Computed values

Formula	Symmetry	Case	Functional	Remark	Shortest Si–Si bond length at peak stress among bonds present in the unstrained crystal [Å]	Longest Si–Si bond length at peak stress (bonds as defined in the unstrained crystal) [Å]	Smallest tantalum–silicon separation at maximum stress between atoms that were neighbours at zero strain [Å]	d_max(Ta–Si) at peak stress over pairs that are neighbors at zero strain [Å]
TaSi₂	P6₂22	C40-type, [0001] tensile loading, transverse and shear stresses relaxed	r2SCAN meta-GGA	past the first instability in r2SCAN	2.63	2.93	2.66	2.95